DFT results

bare monoclinic HfO2(001), surface Hf atom (bonded to 5 O, and to S of the adsorbate; 0.8 Å below the adsorbate-free surface's top heavy atom) beside intact adsorbed EtSH, coverage 0.95 per nm²; r2SCAN ΔSCF on r2SCAN+rVV10 geometries (remark: its lab check passed, but had no case like this; the surface is metastable, as it has a lower form; its calibration, in a metal, may not carry over; at best metastable, as a reacted form is lower; less sure for a transition metal in a compound); Hf 4f7/2 BE (vs. E_vac of the adsorbate-free surface, one-point calibration to experiment): 22.05 eV